Simulation summary

| Formula | Space group | Case | Functional | Shortest Ti···Ti pair distance d_min [Å] |
|---|---|---|---|---|
| Zr10Ti2PdIn3 | Pmm2 | far pair | r2SCAN | 6.758 |
| ordered Zr1.75Ti0.25Co | Imma | far pair | r2SCAN | 4.567 |